First-principles data

Task: estimate the r2SCAN+D3(BJ)-ATM result for NaAlP2SeS5 in P1.
Answer: mixing energy relative to NaAlP2Se6 and NaAlP2S6 in the C2 structure 3.556 meV per atom